Computed values

Calculations on Ca2Ni4SnAs3 [P-4m2, no. 115] with DFT (r2SCAN) yield an elastic stiffness constant C11 of 154 GPa, an elastic stiffness constant C12 of 63.7 GPa, an elastic stiffness constant C13 of 87.7 GPa, an elastic stiffness constant C33 of 158 GPa, an elastic stiffness constant C44 of 42.4 GPa and an elastic stiffness constant C66 of 39.0 GPa.